Relaxed structures from a DFT study of these cases:
- a Si vacancy with added 3 H near the interface of SiO2 on Si0.75Ge0.25(001) strained to Si
- a Si vacancy near the interface of SiO2 on Si0.75Ge0.25(001) strained to Si

They can include metastable forms and reference structures, such as a clean host or a free molecule. Learned potentials proposed many of the starting structures, and made any amorphous part.

A periodic cell (Ge20H9O69Si112, charge +1), relaxed in r2SCAN:
210
Lattice="10.8886 0 0 0 10.8886 0 0.5327 0.1803 30.2467" pbc="T T T"
O 2.813 8.202 0.137
O 8.33 2.714 0.231
Si 4.395 4.12 0.628
Si 1.652 7.109 0.571
Si 3.933 9.324 0.609
Si 1.276 1.284 0.695
Si 7.25 1.573 0.742
Si 7.447 7.381 0.734
Si 9.136 9.105 0.723
Si 9.443 3.785 0.816
Si 2.805 5.424 1.828
Si 2.826 0.046 1.949
Si 8.317 5.529 1.94
Si 0.092 8.211 1.941
Si 5.578 8.208 1.919
Si 5.683 2.776 2.035
Si 8.292 10.854 2.071
Si 0.048 2.619 2.161
Si 4.201 6.782 3.235
Si 4.215 1.409 3.299
Si 1.499 4.081 3.298
Si 9.698 6.812 3.343
Si 1.469 9.56 3.316
Si 7 4.157 3.373
Si 6.85 9.557 3.379
Si 9.613 1.283 3.494
Si 2.869 8.179 4.627
Si 2.877 2.767 4.681
Ge 0.134 5.423 4.73
Ge 5.532 5.452 4.717
Si 8.297 8.191 4.676
Ge 5.508 0.028 4.759
Si 8.311 2.762 4.754
Ge 0.125 10.826 4.815
Ge 1.522 1.401 6.118
Ge 6.928 1.415 6.146
Si 4.19 4.082 6.126
Si 9.661 4.072 6.147
Ge 1.53 6.841 6.098
Ge 6.947 6.846 6.11
Si 4.156 9.508 6.108
Si 9.608 9.479 6.156
Si 11.019 2.741 7.517
Si 5.544 2.76 7.522
Si 2.862 5.45 7.503
Si 8.3 5.436 7.493
Si 5.548 8.199 7.49
Si 11.001 8.16 7.502
Si 2.849 10.882 7.501
Si 8.292 10.887 7.509
Si 1.48 9.524 8.849
Si 4.186 1.384 8.851
Si 9.641 1.382 8.859
Si 1.517 4.072 8.865
Si 6.943 4.088 8.868
Si 4.202 6.833 8.857
Si 9.652 6.794 8.851
Si 6.918 9.537 8.859
Si 8.299 2.739 10.243
Ge 5.547 5.438 10.249
Ge 11.002 5.403 10.243
Si 2.854 8.199 10.223
Si 8.296 8.169 10.188
Ge 5.529 10.906 10.244
Ge 11.011 10.9 10.239
Si 2.884 2.745 10.255
Ge 1.532 6.79 11.622
Ge 6.952 6.83 11.637
Si 9.612 9.518 11.566
Si 4.151 9.57 11.644
Ge 1.533 1.389 11.672
Ge 6.89 1.423 11.67
Si 9.652 4.043 11.654
Si 4.209 4.074 11.688
Si 11.025 8.215 12.881
Si 8.266 10.859 12.942
Si 11.029 2.728 13.049
Si 8.239 5.35 12.989
Si 5.512 8.207 12.953
Si 2.897 5.439 13.069
Si 2.873 10.912 13.124
Si 5.531 2.768 13.151
H 10.199 7.443 13.838
H 9.058 6.178 13.899
Si 9.622 1.29 14.271
Si 1.458 9.444 14.299
Si 6.873 9.539 14.294
Si 1.534 4.071 14.419
Si 4.26 6.878 14.381
Si 4.198 1.407 14.549
Si 6.972 4.1 14.487
H 10.141 6.335 15.528
Si 10.917 10.729 15.579
Si 8.403 2.67 15.714
Si 2.794 8.144 15.711
Ge 5.777 5.709 15.818
Ge 5.653 10.898 15.948
Si 3.036 2.972 15.983
Ge 0.282 5.309 16.034
Si 7.938 8.501 16.052
O 1.099 0.841 16.319
Si 10.091 3.522 17.107
Si 4.239 4.607 17.119
Si 3.967 9.609 17.073
Si 7.367 1.21 17.201
Si 1.868 6.573 17.221
Si 9.454 9.83 17.18
Si 0.845 1.922 17.501
O 2.333 2.592 17.467
Ge 6.853 7.119 17.574
O 3.124 5.654 17.724
O 8.507 0.163 17.759
H 3.081 10.573 17.781
O 5.054 3.998 18.381
O 10.025 8.97 18.445
O 6.816 2.038 18.484
H 9.63 3.831 18.472
O 1.153 7.247 18.517
Si 5.255 8.551 18.667
O 0.419 1.088 18.816
Si 6.343 3.429 19.159
O 7.57 4.501 19.184
O 9.609 6.438 19.203
Si 10.662 7.69 19.227
Si 8.04 6.043 19.441
O 5.902 9.834 19.471
O 4.642 7.554 19.806
Si 10.979 1.202 20.399
O 9.381 1.151 20.724
O 5.871 3.129 20.652
O 11.038 8.149 20.723
O 0.707 2.605 20.873
O 4.68 0.803 21.041
O 7.764 6.361 21.011
Si 5.653 10.408 20.982
O 0.753 10.77 21.076
O 3.283 2.983 21.25
Si 4.526 7.686 21.428
Si 4.735 2.357 21.503
O 7.079 10.87 21.543
O 1.603 4.975 21.63
Si 10.963 9.436 21.707
Si 1.8 3.356 21.794
O 3.007 7.306 21.812
O 4.948 9.206 21.819
Si 8.62 0.262 21.863
O 9.387 9.728 21.955
O 5.504 6.657 22.182
Si 7.003 6.124 22.439
Si 2.317 6.065 22.593
O 7.001 4.562 22.883
O 5.224 2.539 23.035
O 0.821 9.125 23.091
O 8.714 1.031 23.268
O 1.522 2.822 23.288
O 3.48 5.24 23.355
O 7.651 6.997 23.633
O 1.311 6.633 23.714
Si 6.218 3.521 23.866
H 1.967 3.219 24.044
Si 0.649 8.007 24.245
O 9.988 7.716 24.48
Si 8.088 1.224 24.739
O 7.213 2.586 24.725
O 5.356 4.4 24.914
Si 3.921 5.129 24.899
Si 8.552 7.221 24.961
O 7.19 10.805 25.125
O 2.758 4.196 25.542
O 4.022 6.59 25.566
O 1.313 8.522 25.604
O 9.327 1.424 25.756
O 8.678 5.808 25.756
O 7.959 8.381 25.929
O 5.439 8.837 25.927
H 2.769 10.559 26.004
Si 6.879 9.571 26.142
O 0.75 2.7 26.376
Si 4.546 7.679 26.65
Si 2.129 9.421 26.674
Si 2.025 3.575 26.841
Si 10.155 2.24 26.872
O 9.347 3.609 27.214
Si 8.95 5.184 27.227
O 3.269 8.432 27.305
O 3.096 2.624 27.584
O 6.915 10.209 27.635
O 5.257 4.177 27.653
O 5.416 6.854 27.749
O 1.62 4.806 27.795
O 1.112 9.985 27.8
O 10.165 6.038 27.912
O 5.362 1.471 27.96
O 10.356 1.208 28.111
O 7.593 5.345 28.081
Si 4.55 2.836 28.25
Si 6.008 5.459 28.329
Si 6.145 0.257 28.705
Si 0.571 5.552 28.766
Si 11.018 10.781 28.804
O 9.903 9.753 29.392
O 1.37 6.76 29.485
H 7.695 7.332 29.545
O 5.096 10.216 29.521
O 7.216 0.954 29.686
O 4.406 3.126 29.84
O 10.921 4.476 29.837
H 2.322 2.397 29.937
O 5.742 5.388 29.935
O 0.929 0.343 30.133

A periodic cell (Ge20H9O69Si112, charge +1), relaxed in r2SCAN:
210
Lattice="10.8886 0 0 0 10.8886 0 0.5327 0.1803 30.2467" pbc="T T T"
O 2.821 8.19 0.139
O 8.337 2.702 0.235
Si 4.404 4.113 0.626
Si 1.66 7.098 0.573
Si 3.939 9.313 0.61
Si 1.282 1.271 0.696
Si 7.256 1.563 0.743
Si 7.457 7.367 0.735
Si 9.143 9.094 0.724
Si 9.452 3.773 0.817
Si 2.815 5.413 1.83
Si 8.328 5.516 1.944
Si 0.101 8.2 1.943
Si 5.588 8.195 1.918
Si 2.832 0.032 1.952
Si 5.69 2.767 2.035
Si 8.298 10.843 2.072
Si 0.059 2.607 2.162
Si 4.212 6.77 3.235
Si 4.224 1.397 3.298
Si 1.511 4.067 3.298
Si 9.713 6.796 3.344
Si 1.478 9.545 3.32
Si 7.01 4.143 3.375
Si 6.861 9.542 3.381
Si 9.623 1.27 3.493
Si 2.881 8.165 4.631
Si 2.888 2.752 4.684
Ge 0.149 5.406 4.734
Ge 5.543 5.439 4.719
Si 8.31 8.174 4.675
Si 8.321 2.747 4.756
Ge 0.134 10.812 4.817
Ge 5.517 10.904 4.76
Ge 1.533 1.386 6.12
Ge 6.94 1.397 6.146
Si 4.203 4.067 6.128
Si 9.676 4.053 6.148
Ge 1.55 6.822 6.102
Ge 6.963 6.829 6.111
Si 4.168 9.494 6.111
Si 9.623 9.458 6.155
Si 0.14 2.72 7.523
Si 5.558 2.744 7.523
Si 2.885 5.435 7.514
Si 8.316 5.418 7.494
Si 11.02 8.14 7.503
Si 5.567 8.187 7.489
Si 2.859 10.866 7.504
Si 8.302 10.861 7.506
Si 4.195 1.371 8.848
Si 9.65 1.346 8.855
Si 1.525 4.06 8.864
Si 6.96 4.07 8.867
Si 4.237 6.822 8.863
Si 9.663 6.781 8.851
Si 1.497 9.501 8.853
Si 6.927 9.523 8.868
Si 2.893 2.735 10.248
Si 8.3 2.694 10.233
Ge 11.013 5.391 10.245
Si 2.895 8.193 10.226
Si 8.31 8.151 10.197
Ge 11.008 10.854 10.244
Ge 5.598 5.437 10.263
Ge 5.533 10.895 10.251
Ge 1.55 1.346 11.639
Si 9.656 4 11.623
Ge 1.561 6.787 11.603
Si 9.609 9.484 11.599
Ge 6.897 1.395 11.687
Si 4.241 4.064 11.662
Ge 6.999 6.823 11.681
Si 4.187 9.55 11.672
Si 11.06 8.183 12.891
Si 11.022 2.662 13
Si 8.289 5.293 13.005
Si 2.948 5.446 13.034
Si 5.573 8.215 13.002
Si 8.232 10.802 12.976
Si 5.532 2.771 13.148
Si 2.875 10.906 13.12
H 10.305 7.334 13.839
H 9.214 6.007 13.919
Si 9.6 1.268 14.25
Si 1.536 4.055 14.288
Si 1.444 9.465 14.311
Si 4.278 6.878 14.387
Si 6.878 9.528 14.43
Si 4.159 1.445 14.539
Si 6.953 4.111 14.498
H 9.077 7.276 15.452
Si 10.882 10.741 15.6
Si 8.363 2.642 15.688
Si 2.812 8.177 15.689
Ge 0.385 5.208 15.939
Ge 5.79 5.742 15.857
Ge 5.57 10.943 15.923
Si 3.006 3.024 15.993
Si 8.151 8.309 16.007
O 1.041 0.923 16.283
Si 10.025 3.574 17.047
Si 4.221 4.652 17.131
Si 3.926 9.646 17.099
Si 7.293 1.203 17.181
Si 1.857 6.635 17.171
Si 9.405 9.816 17.187
Si 0.804 1.974 17.488
O 2.3 2.623 17.465
Ge 6.833 7.198 17.607
O 8.4 0.12 17.721
O 3.081 5.693 17.714
H 2.965 10.584 17.743
O 5.002 4.018 18.402
H 9.603 3.992 18.393
O 1.069 7.26 18.436
O 6.783 2.067 18.458
O 10.002 9.041 18.502
Si 5.235 8.586 18.672
O 0.341 1.152 18.792
Si 6.308 3.444 19.159
O 7.535 4.513 19.192
O 9.559 6.47 19.191
Si 10.616 7.714 19.215
Si 7.987 6.068 19.437
O 5.878 9.864 19.493
O 4.603 7.586 19.805
Si 10.937 1.22 20.389
O 5.845 3.119 20.649
O 9.345 1.165 20.73
O 11.049 8.137 20.709
O 0.68 2.612 20.874
O 7.751 6.368 21.021
Si 5.626 10.417 21.006
O 0.722 10.775 21.028
O 4.643 0.803 21.069
O 3.256 2.992 21.249
Si 4.503 7.694 21.427
Si 4.706 2.361 21.509
O 1.576 4.981 21.637
O 7.049 10.885 21.577
Si 10.948 9.438 21.674
Si 1.774 3.362 21.796
O 2.986 7.31 21.816
O 4.93 9.207 21.84
Si 8.6 0.257 21.865
O 9.368 9.721 21.914
O 5.48 6.654 22.171
Si 6.98 6.127 22.439
Si 2.294 6.072 22.596
O 6.982 4.563 22.878
O 5.194 2.551 23.039
O 0.802 9.144 23.066
O 8.728 1.001 23.282
O 1.497 2.824 23.289
O 3.455 5.242 23.359
O 7.618 6.994 23.644
O 1.29 6.649 23.714
Si 6.204 3.522 23.862
H 1.952 3.215 24.042
Si 0.627 8.03 24.225
O 9.963 7.745 24.452
Si 8.08 1.218 24.741
O 7.203 2.579 24.707
O 5.348 4.404 24.914
Si 3.909 5.126 24.897
Si 8.541 7.226 24.954
O 7.177 10.803 25.131
O 2.752 4.186 25.543
O 4.008 6.587 25.566
O 1.288 8.551 25.585
O 8.7 5.816 25.749
O 9.309 1.427 25.768
O 7.948 8.375 25.935
O 5.427 8.835 25.935
H 2.768 10.567 26.003
Si 6.869 9.566 26.146
O 0.744 2.692 26.382
Si 4.528 7.677 26.649
Si 2.116 9.43 26.661
Si 2.019 3.567 26.842
Si 10.145 2.241 26.878
O 9.345 3.615 27.218
Si 8.951 5.191 27.223
O 3.246 8.429 27.294
O 3.09 2.62 27.59
O 6.913 10.203 27.639
O 5.253 4.172 27.653
O 1.615 4.803 27.791
O 5.392 6.851 27.755
O 1.104 9.994 27.793
O 10.16 6.039 27.926
O 5.36 1.466 27.963
O 10.344 1.21 28.121
O 7.583 5.358 28.061
Si 4.547 2.832 28.25
Si 6.001 5.459 28.323
Si 6.144 0.252 28.706
Si 0.57 5.546 28.768
Si 11.012 10.782 28.803
O 9.904 9.747 29.393
O 1.374 6.75 29.49
H 7.708 7.315 29.548
O 5.096 10.212 29.525
O 7.216 0.948 29.688
O 4.409 3.121 29.842
O 10.928 4.465 29.839
H 2.335 2.381 29.94
O 5.749 5.38 29.932
O 0.927 0.337 30.133

A periodic cell (Ge20H9O69Si112, net moment 1 μB), relaxed in r2SCAN:
210
Lattice="10.8886 0 0 0 10.8886 0 0.5327 0.1803 30.2467" pbc="T T T"
O 2.819 8.206 0.134
O 8.335 2.719 0.232
Si 4.403 4.128 0.633
Si 1.658 7.113 0.574
Si 3.939 9.329 0.612
Si 1.282 1.292 0.7
Si 7.256 1.578 0.747
Si 7.455 7.388 0.742
Si 9.145 9.112 0.731
Si 9.447 3.791 0.821
Si 2.812 5.429 1.832
Si 8.326 5.535 1.948
Si 0.102 8.216 1.945
Si 5.585 8.215 1.925
Si 2.832 0.051 1.952
Si 5.691 2.782 2.038
Si 8.298 10.862 2.077
Si 0.053 2.625 2.165
Si 4.209 6.787 3.241
Si 4.223 1.415 3.303
Si 1.507 4.086 3.305
Si 1.476 9.564 3.323
Si 7.009 4.162 3.381
Si 9.71 6.817 3.351
Si 6.858 9.563 3.388
Si 9.62 1.289 3.502
Si 2.877 8.185 4.635
Si 2.887 2.772 4.688
Ge 0.146 5.427 4.74
Ge 5.542 5.459 4.724
Si 8.308 8.198 4.682
Ge 5.516 0.037 4.768
Si 8.32 2.768 4.763
Ge 0.133 10.831 4.821
Ge 1.533 1.406 6.125
Si 4.202 4.087 6.136
Ge 1.544 6.845 6.11
Ge 6.961 6.852 6.118
Si 4.162 9.515 6.117
Ge 6.937 1.424 6.157
Si 9.672 4.076 6.158
Si 9.617 9.485 6.165
Si 0.142 2.741 7.525
Si 5.557 2.77 7.537
Si 8.311 5.442 7.502
Si 2.88 5.454 7.517
Si 5.561 8.209 7.492
Si 11.012 8.165 7.509
Si 2.857 10.889 7.512
Si 8.299 10.894 7.518
Si 4.196 1.393 8.863
Si 9.649 1.386 8.87
Si 1.53 4.072 8.872
Si 6.959 4.099 8.888
Si 4.229 6.843 8.865
Si 9.661 6.802 8.861
Si 1.487 9.529 8.86
Si 6.918 9.55 8.871
Ge 11.019 5.408 10.24
Si 2.886 8.214 10.221
Si 8.299 8.181 10.19
Si 2.896 2.749 10.268
Si 8.312 2.745 10.26
Ge 5.576 5.456 10.275
Ge 5.535 10.923 10.266
Ge 11.007 10.895 10.251
Ge 1.568 6.798 11.598
Si 9.598 9.52 11.585
Ge 1.541 1.375 11.671
Ge 6.908 1.432 11.697
Si 4.233 4.084 11.696
Si 9.676 4.057 11.668
Ge 6.986 6.86 11.683
Si 4.166 9.572 11.668
Si 10.99 8.144 12.846
Si 11.042 2.718 13.04
Si 8.308 5.386 12.999
Si 5.547 8.243 12.995
Si 8.234 10.832 12.985
Si 2.909 5.447 13.064
Si 2.846 10.89 13.135
Si 5.558 2.8 13.165
H 10.106 7.195 13.588
Si 9.616 1.294 14.258
Si 1.394 9.395 14.299
Si 1.563 4.048 14.402
Si 4.266 6.891 14.378
Si 6.832 9.577 14.422
Si 4.181 1.432 14.547
Si 7.018 4.163 14.507
H 8.856 7.302 15.191
H 10.157 6.15 15.303
Si 10.884 10.721 15.578
Si 8.391 2.658 15.714
Si 2.781 8.143 15.705
Ge 5.778 5.743 15.843
Si 3.032 2.971 15.937
Si 8.086 8.322 15.929
Ge 5.555 10.95 15.919
Ge 0.288 5.256 15.975
O 1.097 0.809 16.308
Si 10.092 3.499 17.086
Si 4.224 4.598 17.087
Si 3.917 9.63 17.086
Si 9.401 9.772 17.126
Si 7.301 1.181 17.165
Si 1.842 6.556 17.176
O 2.331 2.584 17.429
Si 0.848 1.908 17.473
Ge 6.836 7.191 17.577
O 3.089 5.628 17.695
O 8.398 10.961 17.686
H 2.984 10.555 17.784
O 5.03 3.969 18.352
O 10.013 8.985 18.433
O 6.819 2.024 18.475
H 9.655 3.844 18.453
O 1.119 7.223 18.475
Si 5.239 8.568 18.644
O 0.43 1.099 18.811
Si 6.33 3.419 19.127
O 7.55 4.498 19.161
O 9.579 6.438 19.179
Si 10.635 7.685 19.187
Si 8 6.054 19.396
O 5.88 9.85 19.473
O 4.614 7.577 19.797
Si 10.968 1.197 20.383
O 5.854 3.131 20.628
O 9.368 1.14 20.704
O 11.029 8.136 20.689
O 0.683 2.595 20.894
O 4.659 0.806 21.048
O 7.749 6.357 20.986
Si 5.634 10.412 20.977
O 0.736 10.763 21.063
O 3.266 2.988 21.245
Si 4.513 7.696 21.411
Si 4.723 2.364 21.484
O 1.587 4.972 21.64
O 7.058 10.878 21.553
Si 10.945 9.42 21.67
Si 8.608 0.25 21.841
Si 1.785 3.351 21.795
O 2.998 7.305 21.815
O 4.932 9.213 21.825
O 9.368 9.712 21.927
O 5.494 6.669 22.174
Si 6.995 6.131 22.41
Si 2.311 6.064 22.59
O 6.991 4.571 22.869
O 5.212 2.552 23.019
O 0.8 9.112 23.061
O 8.727 1.01 23.255
O 1.524 2.823 23.297
O 3.477 5.238 23.353
O 7.65 6.994 23.615
O 1.313 6.631 23.722
Si 6.215 3.525 23.844
H 1.984 3.227 24.04
Si 0.642 8.01 24.228
O 9.986 7.715 24.482
Si 8.094 1.225 24.718
O 7.215 2.585 24.694
O 5.359 4.395 24.909
Si 3.927 5.129 24.891
Si 8.544 7.22 24.944
O 7.193 10.812 25.123
O 2.764 4.204 25.548
O 4.032 6.592 25.558
O 1.31 8.548 25.579
O 9.329 1.438 25.739
O 8.673 5.811 25.749
O 7.949 8.379 25.916
O 5.434 8.849 25.931
H 2.779 10.568 26.012
Si 6.878 9.577 26.137
O 0.754 2.707 26.381
Si 4.544 7.683 26.644
Si 2.126 9.427 26.663
Si 2.03 3.581 26.844
Si 10.153 2.245 26.863
O 9.346 3.614 27.207
Si 8.951 5.191 27.22
O 3.259 8.427 27.292
O 3.101 2.629 27.587
O 6.92 10.214 27.632
O 5.264 4.181 27.652
O 5.414 6.859 27.747
O 1.625 4.81 27.8
O 1.107 9.987 27.79
O 10.17 6.041 27.903
O 5.367 1.475 27.962
O 10.348 1.207 28.098
O 7.595 5.356 28.077
Si 4.557 2.842 28.252
Si 6.011 5.466 28.328
Si 6.152 0.26 28.706
Si 0.572 5.558 28.767
Si 11.019 10.788 28.798
O 9.91 9.761 29.396
O 1.371 6.766 29.487
O 5.104 10.218 29.52
H 7.705 7.339 29.553
O 7.223 0.959 29.686
O 4.416 3.134 29.841
O 10.917 4.482 29.834
O 5.746 5.395 29.932
H 2.334 2.412 29.951
O 0.941 0.361 30.115

A periodic cell (Ge20H9O69Si112, charge -1), relaxed in r2SCAN:
210
Lattice="10.8886 0 0 0 10.8886 0 0.5327 0.1803 30.2467" pbc="T T T"
O 2.816 8.201 0.131
O 8.331 2.711 0.23
Si 4.402 4.125 0.641
Si 1.656 7.109 0.582
Si 3.935 9.323 0.617
Si 1.281 1.29 0.707
Si 7.453 7.386 0.746
Si 9.143 9.11 0.736
Si 7.251 1.573 0.755
Si 9.442 3.784 0.824
Si 2.809 5.425 1.839
Si 8.323 5.53 1.949
Si 5.581 8.21 1.929
Si 2.828 0.045 1.957
Si 5.687 2.778 2.046
Si 0.099 8.212 1.951
Si 8.292 10.857 2.084
Si 0.047 2.619 2.17
Si 4.218 1.409 3.311
Si 1.501 4.079 3.311
Si 4.206 6.783 3.25
Si 1.474 9.559 3.333
Si 7.007 4.159 3.388
Si 9.704 6.81 3.354
Si 6.853 9.557 3.396
Si 9.616 1.284 3.51
Si 2.873 8.179 4.647
Si 2.879 2.764 4.696
Ge 0.14 5.423 4.747
Ge 5.54 5.454 4.733
Si 8.302 8.188 4.689
Ge 5.51 0.029 4.776
Si 8.316 2.764 4.772
Ge 0.13 10.826 4.831
Ge 1.528 1.401 6.14
Si 4.194 4.082 6.14
Ge 1.535 6.841 6.12
Ge 6.955 6.848 6.133
Si 4.159 9.508 6.132
Ge 6.933 1.415 6.163
Si 9.668 4.071 6.168
Si 9.614 9.472 6.171
Si 0.136 2.738 7.541
Si 5.548 2.76 7.538
Si 2.873 5.449 7.521
Si 8.31 5.439 7.514
Si 5.555 8.203 7.515
Si 11.005 8.158 7.526
Si 2.848 10.878 7.528
Si 8.297 10.881 7.52
Si 4.192 1.384 8.871
Si 9.651 1.361 8.874
Si 1.525 4.076 8.886
Si 6.948 4.089 8.884
Si 4.203 6.842 8.881
Si 9.657 6.795 8.884
Si 1.479 9.521 8.885
Si 6.929 9.54 8.888
Si 8.303 2.718 10.24
Si 8.317 8.188 10.225
Si 2.889 2.742 10.273
Ge 11.03 5.418 10.269
Ge 5.56 5.452 10.263
Si 2.847 8.189 10.262
Ge 5.531 10.909 10.27
Ge 10.983 10.863 10.286
Si 9.658 4.024 11.631
Ge 1.543 1.358 11.674
Ge 6.911 1.417 11.696
Si 4.225 4.084 11.694
Ge 6.968 6.836 11.659
Ge 1.479 6.855 11.697
Si 9.662 9.441 11.673
Si 4.156 9.566 11.673
Si 11.036 2.714 13.026
Si 8.336 5.397 12.979
Si 5.549 8.232 12.985
Si 8.253 10.815 12.969
Si 2.898 5.458 13.051
Si 10.816 7.981 13.1
Si 5.573 2.812 13.159
Si 2.859 10.894 13.151
H 9.368 6.368 13.543
Si 1.373 9.374 14.227
Si 9.623 1.282 14.253
Si 1.562 4.05 14.389
Si 4.258 6.894 14.376
Si 6.844 9.569 14.406
Si 4.203 1.448 14.535
Si 7.036 4.172 14.487
H 8.867 7.279 15.221
H 10.248 6.253 15.33
Si 10.915 10.707 15.552
Si 8.401 2.662 15.697
Si 2.766 8.166 15.683
Ge 5.789 5.746 15.825
Si 3.039 2.982 15.925
Si 8.101 8.321 15.921
Ge 5.573 10.953 15.904
Ge 0.315 5.273 15.973
O 1.107 0.809 16.303
Si 7.323 1.181 17.149
Si 10.1 3.515 17.065
Si 4.239 4.606 17.075
Si 3.924 9.636 17.063
Si 9.422 9.774 17.103
Si 1.871 6.563 17.17
Si 0.852 1.919 17.45
O 2.336 2.592 17.42
Ge 6.837 7.198 17.568
O 3.127 5.65 17.704
O 8.424 10.966 17.676
H 3.009 10.566 17.782
O 5.042 3.962 18.341
H 9.662 3.841 18.438
O 10.03 8.991 18.423
O 6.842 2.021 18.47
O 1.136 7.218 18.477
Si 5.238 8.572 18.626
O 0.434 1.121 18.802
Si 6.344 3.417 19.11
O 7.558 4.502 19.168
O 9.586 6.444 19.176
Si 10.647 7.686 19.168
Si 8.003 6.063 19.382
O 5.884 9.848 19.472
O 4.603 7.591 19.792
Si 10.968 1.206 20.367
O 5.863 3.123 20.615
O 9.368 1.15 20.7
O 11.035 8.136 20.68
O 0.681 2.598 20.903
O 4.655 0.804 21.048
O 7.76 6.363 20.983
Si 5.635 10.413 20.968
O 0.732 10.769 21.051
O 3.271 2.994 21.234
Si 4.516 7.702 21.402
Si 4.728 2.366 21.467
O 1.591 4.975 21.639
Si 10.943 9.423 21.65
O 7.055 10.889 21.553
Si 8.609 0.254 21.829
Si 1.791 3.354 21.788
O 3.002 7.314 21.821
O 4.94 9.215 21.829
O 9.365 9.713 21.909
O 5.494 6.668 22.163
Si 6.997 6.135 22.396
Si 2.312 6.071 22.586
O 6.994 4.576 22.863
O 5.21 2.558 23.007
O 0.792 9.12 23.049
O 8.732 1.001 23.253
O 1.542 2.829 23.295
O 3.473 5.242 23.355
O 7.642 6.995 23.613
O 1.308 6.637 23.715
Si 6.214 3.527 23.831
H 2.008 3.236 24.032
Si 0.637 8.018 24.213
O 9.981 7.723 24.474
Si 8.093 1.225 24.709
O 7.215 2.584 24.68
O 5.36 4.394 24.903
Si 3.929 5.13 24.889
Si 8.541 7.224 24.937
O 7.189 10.815 25.124
O 2.767 4.204 25.55
O 4.037 6.591 25.558
O 1.305 8.556 25.566
O 9.326 1.441 25.734
O 8.677 5.817 25.746
O 7.946 8.382 25.912
O 5.431 8.851 25.937
H 2.777 10.569 26.013
Si 6.876 9.579 26.139
O 0.753 2.707 26.379
Si 4.541 7.682 26.646
Si 2.119 9.427 26.657
Si 2.029 3.581 26.844
Si 10.151 2.246 26.86
O 9.343 3.617 27.199
Si 8.95 5.194 27.217
O 3.249 8.423 27.285
O 3.099 2.629 27.587
O 5.261 4.179 27.65
O 6.919 10.216 27.632
O 1.62 4.811 27.797
O 5.407 6.857 27.75
O 1.097 9.986 27.78
O 10.168 6.04 27.903
O 5.362 1.472 27.962
O 10.344 1.206 28.092
O 7.59 5.357 28.067
Si 4.554 2.84 28.255
Si 6.007 5.464 28.331
Si 6.147 0.257 28.712
Si 0.568 5.553 28.772
Si 11.016 10.788 28.798
O 9.908 9.763 29.398
O 1.367 6.758 29.491
O 5.098 10.211 29.518
H 7.703 7.341 29.555
O 7.217 0.957 29.689
O 4.416 3.134 29.841
O 10.909 4.47 29.827
O 5.747 5.389 29.933
H 2.336 2.414 29.963
O 0.948 0.364 30.103
